Computed values

a-InGaZnO$_{4}$ (low density, 4.75 g/cc), O atom (bonded to 1 In and 2 Ga at 1.86 to 2.16 Å), quenched, defect-free, sample ID 2 | LAK on r2SCAN geometries (remark: such values missed their lab check; a learned potential made the glass) | ¹⁷O quadrupole coupling constant (C_Q) 4.63 MHz